Crystal  Space group  System  Functional  Remark  Result  measured
RhAs/β-Ga2O3(100) contact  -  -  r²SCAN  -  γ_int 1.60 J m⁻²  -
Re(0001) contact on PdS2(001)  -  -  r2SCAN+rVV10 with HSE06 band edges  this method failed a lab check: a barrier's change between two metals on one substrate  Φ_Bn 0.53 eV; Φ_Bp 0.37 eV  -
Mg2Si(111) with a NbGa3(001) overlayer  -  -  r2SCAN+rVV10  this method failed a lab check: work of separation  work of separation W_sep 1.38 J m⁻²  -
BaCu4S3(010) with a FeSi2(010) overlayer  -  -  r2SCAN+rVV10  -  work of separation W_sep 1.46 J m⁻²; shortest interatomic distance across the interface 2.35 angstrom; interface dipole 2.04 eV  -
WP2(021) with a TaAs2(10-1) overlayer  -  -  r2SCAN+rVV10  -  work of separation W_sep 1.04 J m⁻²; shortest interatomic distance across the interface 2.26 angstrom; junction contact potential -0.40 eV  -
BeTe  F-43m  -  HSE  -  calculated band gap with SOC 2.39 eV  band gap = 2.8 eV (indirect)
tetragonal YSi2(001) contact on SrHfO3(010)  -  -  r2SCAN+rVV10 with HSE06 band edges  this method failed a lab check: a barrier's change between two metals on one substrate  Φ_Bn 2.15 eV; Φ_Bp 3.59 eV  -
Li3TaO4(001) with a CsN3(112) overlayer  -  -  r2SCAN+rVV10  -  work of separation W_sep 0.67 J m⁻²; shortest interatomic distance across the interface 2.18 angstrom; interface dipole -1.62 eV  -
substitutional Ga on the Si site at the TiSi(111)/Si(001) interface  -  2D concentration of 1.12×10¹⁴ atoms per cm²  r²SCAN  an idealized interface; this method failed its lab check  change in the conduction-band Schottky barrier with dopant segregation (doped − undoped) 0.03 eV  -
Fm-3m NiO(100) on Fd-3m Ge(100)  -  -  r2SCAN+rVV10  -  work of separation W_sep 1.11 J m⁻²; shortest interatomic distance across the interface 2.40 angstrom; interface dipole -0.18 eV  -
I4/mmm TiAl3(001) on P-3m1 SiTe2(01-11)  -  -  r2SCAN+rVV10  -  work of separation W_sep 2.58 J m⁻²; shortest interatomic distance across the interface 2.62 angstrom; junction contact potential -0.33 eV  -
Ti(0001)/ML PdS2 junction  -  -  r2SCAN+rVV10  the sheet didn't stay whole  W_ad (unrelaxed) 7.402 J m⁻²; interfacial spacing 1.453 angstrom; WF of the contact 4.611 eV; vacuum level with the sheet relative to that without it 0.785 eV  -
Im-3m Na(110) on R3m InGaZnO4(11-20)  -  -  r2SCAN+rVV10  -  shortest interatomic distance across the interface 2.20 angstrom; interface dipole -0.96 eV  -
a-Sm0.9Ta0.1O1.6/GaN stack  -  -  dielectric-dependent PBE0  a learned potential made the glass; 4f levels left out  calculated band gap of the dielectric 5.357 eV  -
crystalline MgW gate on a-ZrO2  -  -  r²SCAN  a learned potential made the glass; this method failed its lab check  metal gate effective work function 3.452 eV  -
Nb(110) on Y-ended YB2(0001) (aluminium diboride structure)  -  -  r2SCAN+rVV10  this method failed its lab check  work of separation W_sep 2.90 J m⁻²; work of adhesion (limited to the metal's work of cohesion) 2.90 J m⁻²; contact angle 80 deg  -